r2SCAN+rVV10 run on lanthanum manganese antimonide (LaMnSb3) in No. 57 finished: mean Bader basin volume (La) = 23.0 Å³, mean Bader basin volume (Mn) = 13.3 Å³, mean Bader basin volume (Sb) = 31.2 Å³
r2SCAN run on Sr2Pt4Ge3Bi in P-4m2 finished: mean Bader basin volume (Sr) = 18.1 Å³, mean Bader basin volume (Pt) = 25.1 Å³, mean Bader basin volume (Ge) = 17.2 Å³, mean Bader basin volume (Bi) = 23.3 Å³
r2SCAN+rVV10 run on Fr2GeP2 in No. 72 finished: mean Bader basin volume (Fr) = 43.7 Å³, mean Bader basin volume (Ge) = 16.0 Å³, mean Bader basin volume (P) = 35.8 Å³
r2SCAN+rVV10 run on cesium thallium calcium bromide (Cs3TlCa2Br9) in No. 164 finished: mean Bader basin volume (Cs) = 42.5 Å³, mean Bader basin volume (Tl) = 22.9 Å³, mean Bader basin volume (Ca) = 13.2 Å³, mean Bader basin volume (Br) = 41.9 Å³
r2SCAN run on Tb5Tl3 in I4/mcm finished: mean Bader basin volume (Tb) = 22.0 Å³, mean Bader basin volume (Tl) = 39.5 Å³
r2SCAN+rVV10 run on LaGa2Bi in P4/mmm finished: mean Bader basin volume (La) = 22.5 Å³, mean Bader basin volume (Ga) = 22.8 Å³, mean Bader basin volume (Bi) = 31.1 Å³
r2SCAN run on intermetallic RhAl2 in No. 139 finished: mean Bader basin volume (Rh) = 26.1 Å³, mean Bader basin volume (Al) = 7.9 Å³
r2SCAN run on intermetallic Ca2MgIn in No. 63 finished: mean Bader basin volume (Ca) = 17.8 Å³, mean Bader basin volume (Mg) = 22.0 Å³, mean Bader basin volume (In) = 62.6 Å³
r2SCAN run on intermetallic Sr2Pd2Pt in No. 71 finished: mean Bader basin volume (Sr) = 18.9 Å³, mean Bader basin volume (Pd) = 24.2 Å³, mean Bader basin volume (Pt) = 29.4 Å³
r2SCAN run on Ca2YMg3 in P4/mmm finished: mean Bader basin volume (Ca) = 18.2 Å³, mean Bader basin volume (Y) = 25.5 Å³, mean Bader basin volume (Mg) = 39.5 Å³
r2SCAN run on intermetallic Sr6Pd3Ga in No. 11 finished: mean Bader basin volume (Sr) = 26.8 Å³, mean Bader basin volume (Pd) = 45.8 Å³, mean Bader basin volume (Ga) = 46.1 Å³
r2SCAN run on lanthanum copper carbide (La6Cu2C) in No. 14 finished: mean Bader basin volume (La) = 29.7 Å³, mean Bader basin volume (Cu) = 30.7 Å³, mean Bader basin volume (C) = 17.3 Å³
r2SCAN run on zirconium ruthenium arsenide (Zr4Ru7As6) in No. 229 finished: mean Bader basin volume (Zr) = 13.0 Å³, mean Bader basin volume (Ru) = 16.3 Å³, mean Bader basin volume (As) = 17.2 Å³
r2SCAN run on intermetallic Sc4RuCu2Zn in No. 166 finished: mean Bader basin volume (Sc) = 11.3 Å³, mean Bader basin volume (Ru) = 26.9 Å³, mean Bader basin volume (Cu) = 21.1 Å³, mean Bader basin volume (Zn) = 23.1 Å³
r2SCAN run on intermetallic LaHfIr in No. 129 finished: mean Bader basin volume (La) = 25.0 Å³, mean Bader basin volume (Hf) = 15.2 Å³, mean Bader basin volume (Ir) = 33.2 Å³
r2SCAN run on RbK3(SeO3)2 in No. 147 finished: mean Bader basin volume (Rb) = 26.7 Å³, mean Bader basin volume (K) = 20.2 Å³, mean Bader basin volume (Se) = 20.5 Å³, mean Bader basin volume (O) = 18.5 Å³
r2SCAN run on SrCu2GeSi in No. 107 finished: mean Bader basin volume (Sr) = 17.4 Å³, mean Bader basin volume (Cu) = 15.4 Å³, mean Bader basin volume (Ge) = 21.5 Å³, mean Bader basin volume (Si) = 19.5 Å³
r2SCAN run on intermetallic BaPd in No. 194 finished: mean Bader basin volume (Ba) = 30.2 Å³, mean Bader basin volume (Pd) = 32.1 Å³
r2SCAN run on intermetallic VRuIr2 in No. 123 finished: mean Bader basin volume (V) = 8.6 Å³, mean Bader basin volume (Ru) = 13.8 Å³, mean Bader basin volume (Ir) = 16.2 Å³
r2SCAN run on RbPO3 in No. 62 finished: mean Bader basin volume (Rb) = 27.4 Å³, mean Bader basin volume (P) = 3.0 Å³, mean Bader basin volume (O) = 18.3 Å³
r2SCAN+rVV10 run on rubidium silver sulfide (Rb3AgS2) in No. 72 finished: mean Bader basin volume (Rb) = 29.8 Å³, mean Bader basin volume (Ag) = 35.8 Å³, mean Bader basin volume (S) = 38.9 Å³
r2SCAN run on intermetallic Ag8GaAl4 in No. 38 finished: mean Bader basin volume (Ag) = 19.0 Å³, mean Bader basin volume (Ga) = 17.6 Å³, mean Bader basin volume (Al) = 11.9 Å³
r2SCAN run on intermetallic Cu2Au5In in No. 139 finished: mean Bader basin volume (Cu) = 12.1 Å³, mean Bader basin volume (Au) = 18.6 Å³, mean Bader basin volume (In) = 15.3 Å³
r2SCAN+rVV10 run on C17H10Br2O4S in P-1 finished: mean Bader basin volume (C) = 10.5 Å³, mean Bader basin volume (H) = 6.2 Å³, mean Bader basin volume (O) = 16.8 Å³, mean Bader basin volume (S) = 6.9 Å³, mean Bader basin volume (Br) = 34.7 Å³
r2SCAN run on ZnNb2Se4 in C2/m finished: mean Bader basin volume (Zn) = 12.1 Å³, mean Bader basin volume (Nb) = 14.3 Å³, mean Bader basin volume (Se) = 25.2 Å³
r2SCAN run on CuIn3Ga3Ge2 in P-62m finished: mean Bader basin volume (Cu) = 15.6 Å³, mean Bader basin volume (In) = 21.7 Å³, mean Bader basin volume (Ga) = 17.9 Å³, mean Bader basin volume (Ge) = 22.4 Å³
r2SCAN run on rhodium tin silicide (Rh2SnSi) in No. 59 finished: mean Bader basin volume (Rh) = 18.2 Å³, mean Bader basin volume (Sn) = 19.0 Å³, mean Bader basin volume (Si) = 10.4 Å³
r2SCAN run on barium indium oxide (Ba8In6O17) in No. 12 finished: mean Bader basin volume (Ba) = 25.3 Å³, mean Bader basin volume (In) = 14.1 Å³, mean Bader basin volume (O) = 15.5 Å³
r2SCAN run on intermetallic Cu2Au2Ga in No. 15 finished: mean Bader basin volume (Cu) = 11.6 Å³, mean Bader basin volume (Au) = 18.9 Å³, mean Bader basin volume (Ga) = 12.2 Å³
r2SCAN run on intermetallic BaSr2Zn9 in No. 166 finished: mean Bader basin volume (Ba) = 26.1 Å³, mean Bader basin volume (Sr) = 19.6 Å³, mean Bader basin volume (Zn) = 20.7 Å³
r2SCAN run on strontium manganese phosphide (Sr2Mn12P7) in No. 174 finished: mean Bader basin volume (Sr) = 16.3 Å³, mean Bader basin volume (Mn) = 12.1 Å³, mean Bader basin volume (P) = 20.0 Å³
r2SCAN+rVV10 run on intermetallic Ba2Pd2Bi in No. 15 finished: mean Bader basin volume (Ba) = 26.9 Å³, mean Bader basin volume (Pd) = 25.9 Å³, mean Bader basin volume (Bi) = 34.9 Å³